DFT results

optB88-vdW//rev-vdW-DF2 gives the elementary step CHCCHCCHCHO* + O* → CHCCHCCHCO* + OH* on Ru(0001) (remark: the same calculation in rev-vdW-DF2 missed its lab check) a barrier height from the separately adsorbed reactants of 1.57 eV. optB88-vdW//rev-vdW-DF2 predicts that the elementary step CH2C(O)CHC(CH)O* + O* → CH2C(O)CHC(C)O* + OH* on Mo(321) (remark: the same calculation in rev-vdW-DF2 missed its lab check) has a barrier height from the separately adsorbed reactants of 1.20 eV.